DFT results

| crystal | method | distance to the closest Ir atom at the transition state for the easiest surface hop [angstrom] | transition-state height above the clean surface's topmost atom, for the lowest-barrier hop [angstrom] | net atomic charge from Bader analysis at the saddle of the easiest hop [e] | magnitude of the adatom's Hirshfeld spin moment at the transition state of the lowest-barrier hop [μB] |
|---|---|---|---|---|---|
| a single H adatom on Ir(110) | PBEsol | 1.63 | 1.37 | -0.08 | 0.00 |